DFT results

formula	space group	system	theory	result
trigonal Ag3S	P-31m	-	r2SCAN+rVV10	G-modulus 14 GPa; Young's modulus (Y) 39 GPa
cubic RbBaZrNbO6	F-43m	-	DFT-LDA	magnetic moment 0.00 μB per atom
rhombohedral TiVN2	R-3m	-	r²SCAN	mean atomic volume 9.3 Å³ per atom
Hf2ZrSi2	P4/mbm	(221) surface	r²SCAN	specific surface energy 2.16 J m-2
cubic Ta3Ga2N(310) surface	P4132	-	r²SCAN	specific surface energy 2.10 J m-2
CaZn7Co15GaS32	R3m	-	r²SCAN	G-modulus 56 GPa; Young's modulus (Y) 143 GPa
Sn3O2F2	Cmc21	light: sun, lifetime: 1, gap: HSE06, bands: semilocal	HSE06, with r2SCAN's spin-orbit correction	computed cell absorber E_g 1.40 eV
tetragonal BeSiP2	I-42d	interstitial hydrogen atom (H_i)	the study of a defect (r2SCAN, against HSE06's band edges)	defect formation energy at mid-gap under the most favorable growth conditions 1.87 eV